DFT results

* ZrTaSi2Te2 [No. 74]: HSEsol calculated band gap 0.00 eV
* ordered Ba0.5Ca0.5Te [No. 160]: TASK calculated band gap 2.89 eV
* Cs3RbAg2Bi2 [Pm]: r2SCAN+rVV10 calculated band gap 1.02 eV
* Zn3Al5 [No. 65]: SCAN calculated band gap 0.00 eV
* W2Nb [Cmcm]: LAK calculated band gap 0.00 eV
* V2PdN [No. 166]: PBEsol calculated band gap 0.00 eV
* chalcopyrite-type zinc silicon phosphide: MN15 calculated band gap 3.22 eV [experiment: band gap = 2.1 eV (chalcopyrite)]
* BeOsPb [I4mm]: TM calculated band gap 0.00 eV
* MgZn3S3Se [No. 38], biaxially strained by -2% in the (001) plane: PBEsol0 calculated band gap 3.67 eV
* SeOF2 (selenium oxydifluoride) [No. 29], pressurized to 4 GPa: HSE06+D3(BJ) calculated band gap 5.10 eV
* Ga2AlP2As [No. 164], at the lattice parameters of In2AlP2As: TM calculated band gap 0.00 eV
* SrH2 (strontium hydride) [No. 62], at the lattice parameters of CaH2: HSE06 calculated band gap 4.08 eV
* MgCdZn4Se2Te4 [C222], +2.4% shear strain between [100] and [010]: AM05 calculated band gap 1.07 eV
* La2Zr2O7 (lanthanum zirconate) [No. 12], at the lattice parameters of Y2Zr2O7: vdW-DF calculated band gap 4.11 eV
* C6Br4O6Ru2 [C2/m], at 0.5 GPa: HSE06+D3(BJ) calculated band gap 3.53 eV
* La2Ni3Ge [No. 166]: PBEsol+DMFT calculated band gap 0.00 eV